{"formula": "CsRbMgCrH6", "sg": "#156", "case": "spins ferromagnetic", "xc": "HSE06", "maximum site-projected spin moment [Bohr magnetons]": 1.983}
{"formula": "MnAsS4", "sg": "#12", "case": "spins up-up-down", "xc": "HSE06", "maximum site-projected spin moment [Bohr magnetons]": 3.156}